{"compound": "Rb3Cd2Cl7", "space_group": "I4/mmm", "method": "SevenNet-0 (machine-learned potential)", "mean atomic volume [Å³ per atom]": 31}
{"compound": "Hf3Pt2Au", "space_group": "P4/mmm", "method": "PET-OMat-S (machine-learned potential)", "mean atomic volume [Å³ per atom]": 19}
{"compound": "Ge3S2SeTe3", "space_group": "R3", "method": "r2SCAN+rVV10", "mean atomic volume [Å³ per atom]": 25}
{"compound": "Al2Se5", "space_group": "I4/m", "system": "-0.5% biaxial strain parallel to (001)", "method": "PBEsol+D3(BJ)-ATM", "mean atomic volume [Å³ per atom]": 22}
{"compound": "InGa2BSb4", "space_group": "Pm", "system": "+3% biaxial strain parallel to (001)", "method": "DFT-PBEsol", "mean atomic volume [Å³ per atom]": 28}
{"compound": "MgV2Te4", "space_group": "C2/m", "method": "DFT-HSE06", "mean atomic volume [Å³ per atom]": 26}
{"compound": "GaB2P3", "space_group": "P3m1", "method": "DFT-r2SCAN", "mean atomic volume [Å³ per atom]": 14}
{"compound": "AlBN2", "space_group": "Pm", "system": "+0.75% biaxial strain parallel to (100)", "method": "DFT (LDA)", "mean atomic volume [Å³ per atom]": 9}
{"compound": "Li5AuCu4", "space_group": "Cmmm", "method": "PET-OMat-S (machine-learned potential)", "mean atomic volume [Å³ per atom]": 13}
{"compound": "NiInGe", "space_group": "F-43m", "method": "PET-OMat-S (machine-learned potential)", "mean atomic volume [Å³ per atom]": 18}
{"compound": "Hf3Pb", "space_group": "Pm-3m", "method": "revTPSS", "mean atomic volume [Å³ per atom]": 22}
{"compound": "MgHfPdIn", "space_group": "F-43m", "method": "PET-MAD-S 1.6 (machine-learned potential)", "mean atomic volume [Å³ per atom]": 19}